Computed values

ordered Pt3Te1.5Se0.5 [R3, no. 146] by PBEsol (remark: without LO-TO splitting) => highest optical phonon frequency at Γ 193 cm⁻¹
ZnAgZr2 [Pmm2, no. 25] by PBEsol (remark: without LO-TO splitting) => highest optical phonon frequency at Γ 206 cm⁻¹